Computed values

## AlHf2C (R-3m)
AM05 results
formation energy per atom: -0.7 eV per atom

## Zn3Au2CuLa3Mg3 (Imm2)
r²SCAN results
avg. distance from Au to its 8 NNs: 3.070 Å

## PbPd5 (R32)
OFR2 results
calculated Eg: 0.0 eV

## V3WN4 (Pmm2)
MS2 results
electronic density of states near the Fermi level (within about 0.2 eV): 0.318 states/eV per atom

## ZnMgSSe (P6_3mc), 4 GPa
DFT-LDA results
atomic volume: 21 Å³ per atom

## MgY5 (P-6m2)
HSE results
electronic density of states near the Fermi level (within about 0.2 eV): 1.326 states/eV per atom
polycrystalline shear modulus in the Voigt-Reuss-Hill approximation: 15.75 GPa
Young's modulus (Voigt–Reuss–Hill average): 41.48 GPa
C11: 55.17 GPa
C12: 29.42 GPa
C13: 25.80 GPa

## Cd2ZnS2Se (Imm2)
r²SCAN results
static dielectric constant ε0: 9

## Zn3CdS4 (Amm2), under biaxial strain of -1.6% in the (001) plane
Stillinger-Weber (force field) results
strain energy per atom: 3.849 meV/atom
mean in-plane stress (negative in compression): -1.815 GPa

## V3HfP2 (I4mm), under biaxial strain of +0.75% in the (110) plane
HSE results
softest optical mode frequency at q = 0 (negative if unstable): 111.0 1/cm

## LuYSbTe (C2/m)
GGA-PBEsol results
atomic volume: 28 Å³ per atom

## V2B3 (Cmcm), +1% uniaxial strain along [100]
r²SCAN results
electronic density of states near the Fermi level (within about 0.2 eV): 0.385 states/eV per atom
strain energy per atom: 1.214 meV/atom
uniaxial stress σ (positive in tension): 4.579 GPa

## In2LiPS2 (I-4m2)
GAM results
calculated Eg: 1.5 eV

## GaMgTlCl6 (P312)
GGA-PBEsol results
electron effective mass: 1.16 m0

## TiHf2N (Cmmm)
OFR2 results
formation energy per atom: -0.9 eV per atom

## Sn4Ni2Pd (R-3m), 8 GPa
MACE-MPA-0 (machine-learned potential) results
remark: without LO-TO splitting
ω_max(Γ): 228 1/cm

## GaTi4GeN2 (P-6m2)
PET-OMat-S (machine-learned potential) results
bulk modulus: 152 GPa